First-principles data

Formula	Space group	Theory	Remark	Highest-frequency Γ mode without LO–TO splitting [cm-1]
rhombohedral In₅AsAlP₇	R3m, no. 160	PET-MAD-S 1.6 (machine-learned potential)	without LO-TO splitting	424